Simulation summary

intermetallic ScW5 (Cmmm) by DFT-PBEsol (remark: without LO-TO splitting) → maximum zone-center phonon frequency (no LO-TO splitting) 299 cm-1
zirconium tantalum niobium germanide (Zr2TaNbGe2) (P-4m2) by DFT-PBEsol → intrinsic resistivity at 300 K 18.5 μΩ cm
MgHg5Se4Te2 (P3m1) by PET-OMAD-S (machine-learned potential) → formation enthalpy -0.32 eV per atom
AlB2-type tantalum diboride by rev-vdW-DF2 → near-Fermi-level density of states (DOS, window half-width ≈ 0.2 eV) 0.357 states/eV per atom, ⟨vF⟩ 8.478 10⁵ m/s
Hf3PtS7Te (R3m) by GW (G0W0@r2SCAN) → calculated minimum direct band gap 1.488 eV
Zr2IrNi3 (R-3m) by SevenNet-0 (machine-learned potential) → minimum optical phonon frequency ω_min at the Γ point (imaginary modes negative) 65.90 cm-1
Ga2Al4N5P (P3m1), (11-20) biaxial strain, ε = +2.25% by DFT-PBEsol → V/N 12.4 Å^3/atom
Al5P2As2Sb (Imm2) by DFT-PBEsol → V/N 23.0 Å^3/atom
lead zinc tin sulfide (Pb3ZnSn2S6) (C2/m) by SevenNet-l3i5 (machine-learned potential) → V/N 26.0 Å^3/atom
SnGeSi (Imm2) by vdW-DF-cx → V/N 20.3 Å^3/atom
intermetallic Ti2ZnPb (P4/mmm), same cell size and shape as Ti2ZnGa by DFT (LDA) → near-Fermi-level density of states (DOS, window half-width ≈ 0.2 eV) 0.622 states/eV per atom, ⟨vF⟩ 4.060 10⁵ m/s
potassium silver oxide (KAgO2) (C2/m) by DFT-PBEsol → formation enthalpy -0.75 eV per atom
ScInSb2Se6 (Pm) by HSEsol (remark: doubtful: it includes the strain energy of another functional's geometry) → formation energy referenced to the P21/m phases of ScSbSe3 and InSbSe3 5.908 meV atom⁻¹
Cu4Hg2SiGeS8 (Pm) by DFT (r2SCAN) → harmonic average of the effective mass of holes over crystal directions 0.449 m₀, highest phonon frequency at q = 0 for the cell used in the calculation 501.0 cm-1, formation energy referenced to the Pmn21 phases of Cu2HgSiS4 and Cu2HgGeS4 0.708 meV atom⁻¹
Ba2HFI2 (P-4m2), +1.6% uniaxial strain along [110], other dimensions held by DFT (r2SCAN) → minimum optical phonon frequency ω_min at the Γ point (imaginary modes negative) 62.02 cm-1, relative permittivity εr (electronic contribution, averaged over directions) 3.784, orientationally averaged refractive index in the long-wavelength limit 1.945
Rb2H2S (C2/c) by WC → electron effective mass 0.59 m₀